Computed values

Task: estimate the PBEsol + Landauer transport result for Cl at the Σ3 (112)[1-10] symmetric tilt grain boundary (coherent twin) in bcc Mo (substituting for Mo, 1.37 solute atoms per nm²) (remark: the same calculation in r2SCAN missed its lab check on pure metals' clean boundaries).
Answer: specific resistance added to the clean boundary's 0.136 fΩ m², specific resistance 0.778 fΩ m², mean electron reflection probability 49.1 % and Landauer conductance per area 0.6311 ×10¹⁵ S/m²

Task: estimate the LAK + Landauer transport result for F in the asymmetric (10 -6 -4 1)/(8 -6 -2 -9) boundary of a 70°-misoriented hcp Ru bicrystal (lowest arrangement found, 1.99 solute atoms per nm²) (remark: the same calculation in r2SCAN missed its lab check on pure metals' clean boundaries; the solute changed the boundary's structure).
Answer: specific resistance added to the clean boundary's 0.186 fΩ m², specific resistance 0.951 fΩ m², mean electron reflection probability (incident from the (10 -6 -4 1) grain) 57.5 %, mean electron reflection probability (incident from the (8 -6 -2 -9) grain) 62.6 % and Landauer conductance per area 0.6313 ×10¹⁵ S/m²